Calculations on a phosphorus interstitial (Pᵢ) in Si₂ON₂ (Cmc2₁, orthorhombic) with r2SCAN (remark: the spin is unsure; a lower state may be missing) yield a μ_P in the PAW sphere at defect charge state q = +2 of 0.39 μ_B and a μ_P in the PAW sphere at defect charge state q = 0 of 0.21 μ_B.